crystal & method & shortest distance across the interface [Å] & interface dipole potential step ΔV [eV] \\
\hline
SrSn (010) [Cmcm]/SiC (110) [F$\bar{4}$3m] & r2SCAN+rVV10 & 2.50 & -2.82 \\